Crystal & Symmetry & Case & Method & Result \\
\hline
AgCu & R-3m & (11-20) surface, 8.3 Å film & DFT-PBEsol & E$_{vac}$ − E$_F$ 4.40 eV \\
RbCaBrI$_2$ & P2$_1$/m & - & HISS & theoretical minimum direct band gap 5.413 eV; m$_h$* (harmonic average over directions) 1.830 m_0 \\
Pb$_2$SeO$_4$F$_2$ & C2/c & phosphorus dopant on an oxygen site (site 1 of 2), 1 out of 16 & DFT-r2SCAN & theoretical occupied-unoccupied gap 1.324 eV \\
Al3In5O12 & Imm2 & - & DFT-PBEsol & average ε$_∞$ 4.689; orientationally averaged refractive index in the long-wavelength limit 2.165 \\